Simulation summary

crystal & functional & result \\
\hline
L12 CuAu3(100)/tetragonal CdZnTe2(001) [zincblende (100)] stack & r²SCAN+rVV10 & shortest distance across 2.53 Å; interface dipole 0.576 eV \\
bcc Ta(110)/TiO2(101) (I41/amd) stack & r²SCAN+rVV10 & shortest distance across 1.96 Å; interface dipole -0.0247 eV \\
Pm-3m YZn(100) on Pnma BaCO3(001), fit 2 & r²SCAN+rVV10 & shortest distance across 2.09 Å; interface dipole 2.74 eV \\
hexagonal PtSn(10-10)/orthorhombic SiSe2(010) stack & r²SCAN+rVV10 & shortest distance across 3.55 Å; interface dipole 0.0894 eV \\
CsCl-type TbZn(110)/tetragonal MgAs4(101) stack & r²SCAN+rVV10 & shortest distance across 2.48 Å; interface dipole -0.450 eV \\
tetragonal NbPd3(112)/cubic C(110) stack, fit 2 & r²SCAN+rVV10 & shortest distance across 2.09 Å \\
fcc Pt(111)/SiC(110) (F-43m) stack, fit 2 & r²SCAN+rVV10 & shortest distance across 2.07 Å; interface dipole 0.282 eV \\
tetragonal Sn(110)/orthorhombic Pt2Ge3(100) stack & r²SCAN+rVV10 & shortest distance across 2.62 Å; contact potential -0.180 eV \\
bcc Ta(110)/trigonal La2O2S(0001) stack, fit 2 & r²SCAN+rVV10 & shortest distance across 2.00 Å; interface dipole 2.78 eV \\
P63/mmc Co(0001) on Immm V3B4(001) & r²SCAN+rVV10 & shortest distance across 2.35 Å; contact potential 0.939 eV \\
cubic Nb3Ge(100)/trigonal Ge2Sb2Te5(0001) stack, fit 2 & r²SCAN+rVV10 & shortest distance across 2.74 Å; interface dipole -0.874 eV \\
hexagonal NbSe2(0001)/cuprite Cu2O(111) stack & r²SCAN+rVV10 & shortest distance across 2.37 Å; interface dipole 0.875 eV \\
hexagonal Co(10-10)/tetragonal BaTiO3(100) stack & r²SCAN+rVV10 & shortest distance across 1.92 Å; interface dipole 0.396 eV \\
tetragonal Ti5Si4(001)/cubic LaP(100) stack & r²SCAN+rVV10 & shortest distance across 2.22 Å; interface dipole 0.591 eV \\
fcc Pt(100)/tetragonal Cu2CdSnS4(001) stack & r²SCAN+rVV10 & shortest distance across 2.28 Å; interface dipole 0.837 eV \\
TiSi2(001) (Fddd)/InSe(0001) (P-6m2) stack & r²SCAN+rVV10 & shortest distance across 2.79 Å; interface dipole -0.625 eV \\